Compound  Space group  Theory  Remark  Energy of mixing from HfZr2CN2 and HfTi2CN2 in the I4mm structure [meV/atom]
Ti3ZrHf2C2N4  Amm2  DFT-PBEsol  doubtful: it includes the strain energy of another functional's geometry  38.45